SiH<sub>3</sub>I on the (111) surface of copper by rev-vdW-DF2 => d(Si_ads–Cu_surf), shortest 2.32 Å, d(H_ads–Cu_surf), shortest 1.65 Å, d(I_ads–Cu_surf), shortest 2.80 Å, longest intra-adsorbate Si-H bond length 1.69 Å, Si–I bond length in the adsorbate 2.59 Å